Computed values

* orthorhombic thallium iodide, two-dimensional (2D) nanosheet, 3 layers: LDA energy of cleavage 0.39 J m⁻²
* GeSe8Sn3 [P2/m], two-dimensional (2D) nanosheet, 2 layers: r²SCAN+D3(BJ) energy of cleavage 0.31 J m⁻²
* In2SSe [Cm], two-dimensional (2D) nanosheet, 1 layer: PET-OMAD-S+D3(BJ) (machine-learned potential) energy of cleavage 0.48 J m⁻²
* orthorhombic germanium selenide, two-dimensional (2D) nanosheet, 1 layer: rVV10 energy of cleavage 0.49 J m⁻²
* HfS2Se2Ti [P2/m], two-dimensional (2D) nanosheet, 2 layers: r²SCAN+D3(BJ) energy of cleavage 0.39 J m⁻²
* AgP2BiSe6 [R-3], sheet, 2 layers: r²SCAN+D3(BJ) energy of cleavage 0.31 J m⁻²
* yttrium oxyiodide [P4/nmm], two-dimensional (2D) nanosheet, 2 layers: LDA energy of cleavage 0.18 J m⁻²
* S6Sn2Ti [C2/m], two-dimensional (2D) nanosheet, 1 layer: PET-OMat-S+D3(BJ) (machine-learned potential) energy of cleavage 0.35 J m⁻²
* AsBrZr [P3m1], two-dimensional (2D) nanosheet, 3 layers: PBE+D3(BJ) energy of cleavage 0.47 J m⁻²
* aluminum oxychloride [Pmmn], two-dimensional (2D) nanosheet, 2 layers: PET-OMat-S+D3(BJ) (machine-learned potential) energy of cleavage 0.24 J m⁻²
* CuO4Sn3 [Pmm2], two-dimensional (2D) nanosheet, 3 layers: r²SCAN+rVV10 energy of cleavage 0.45 J m⁻²
* H2CdO2 [P-3m1], sheet, 1 layer: rev-vdW-DF2 energy of cleavage 0.47 J m⁻²